Crystal & Symmetry & System & Method & Remark & Result \\
\hline
GeSb2Te4 & - & sheet, +2% biaxial strain in its plane & r²SCAN & - & strain energy E_s 6.326 meV atom⁻¹; mean in-plane stress (σ_xx + σ_yy)/2 (negative in compression) 2.202 N/m \\
CdHgZn2S4 & P3m1 & +1% biaxial strain in the (0001) plane & Stillinger-Weber (force field) & - & strain energy E_s 2.006 meV atom⁻¹; average in-plane stress (σ_xx + σ_yy)/2 (tensile > 0) 1.453 GPa \\
AlN & Fm-3m & +0.8% biaxial strain in the (111) plane & MEAM (force field) & - & strain energy E_s 2.336 meV atom⁻¹; average in-plane stress (σ_xx + σ_yy)/2 (tensile > 0) 5.351 GPa \\
distrontium copper trioxide (Sr2CuO3) & Immm & biaxially strained by +1.5% in the (001) plane & PET-OMat-S (machine-learned potential) & - & strain energy E_s 3.270 meV atom⁻¹; average in-plane stress (σ_xx + σ_yy)/2 (tensile > 0) 2.274 GPa \\
As2BIn & P-4m2 & biaxially strained by +1.5% in the (001) plane & PET-OMAD-S (machine-learned potential) & - & strain energy E_s 2.150 meV atom⁻¹; average in-plane stress (σ_xx + σ_yy)/2 (tensile > 0) 1.361 GPa \\
BiSb3Se2Te4 & - & nanosheet, +1.6% in-plane uniaxial strain perpendicular to the shortest lattice vector, other dimensions fixed & PBE & - & strain energy E_s 1.628 meV atom⁻¹; uniaxial stress as force per unit width (positive for tension) 1.012 N/m \\
ordered W0.5Mo0.5O3 & P4mm & biaxially strained by -0.5% in the (001) plane & PET-MAD-S 1.6 (machine-learned potential) & - & strain energy E_s 0.791 meV atom⁻¹; average in-plane stress (σ_xx + σ_yy)/2 (tensile > 0) -1.794 GPa \\
Hf2ZrTiO8 & P2 & +1% biaxial strain in the (001) plane & PET-MAD-S 1.6 (machine-learned potential) & - & strain energy E_s 2.173 meV atom⁻¹; average in-plane stress (σ_xx + σ_yy)/2 (tensile > 0) 2.630 GPa \\
AlAs2Ga3N2 & Cmm2 & biaxially strained by +1% in the (001) plane & MACE-MPA-0 (machine-learned potential) & doubtful: it relaxed to a cell whose proportions differ from the given one's by over 8% & strain energy E_s 0.842 meV atom⁻¹; average in-plane stress (σ_xx + σ_yy)/2 (tensile > 0) 0.804 GPa \\
4H-carborundum & - & biaxially strained by +2.4% in the (0001) plane & r²SCAN & - & strain energy E_s 21.80 meV atom⁻¹; average in-plane stress (σ_xx + σ_yy)/2 (tensile > 0) 13.42 GPa \\
A15 AuTa3 & Pm-3n & biaxially strained by +3% in the (110) plane & SevenNet-0 (machine-learned potential) & - & strain energy E_s 18.60 meV atom⁻¹; average in-plane stress (σ_xx + σ_yy)/2 (tensile > 0) 5.404 GPa \\
ZrO2 & Pbcn & +4.5% shear strain between [100] and [001] & rigid-ion Morse (force field) & - & strain energy E_s 12.16 meV atom⁻¹; τ 6.779 GPa \\
K3Nb2O9Ta & Cmmm & -0.5% [010] uniaxial strain & PBEsol & - & strain energy E_s 0.314 meV atom⁻¹; axial stress under uniaxial loading (tensile positive) -1.376 GPa \\
Hg2Zn3SeTe4 & Imm2 & +3% biaxial strain in the (001) plane, other dimensions held & Stillinger-Weber (force field) & - & strain energy E_s 17.56 meV atom⁻¹; average in-plane stress (σ_xx + σ_yy)/2 (tensile > 0) 3.103 GPa \\
lead zirconate titanate 50/50 (Pb2ZrTiO6) & Pmm2 & biaxially strained by +0.5% in the (010) plane & MACE-MPA-0 (machine-learned potential) & doubtful: it relaxed to a cell whose proportions differ from the given one's by over 8% & strain energy E_s 0.266 meV atom⁻¹; average in-plane stress (σ_xx + σ_yy)/2 (tensile > 0) 0.568 GPa \\
Ge2SeSn2Te3 & Cm & +0.8% [001] uniaxial strain & PBE & - & strain energy E_s 0.149 meV atom⁻¹; axial stress under uniaxial loading (tensile positive) 0.200 GPa \\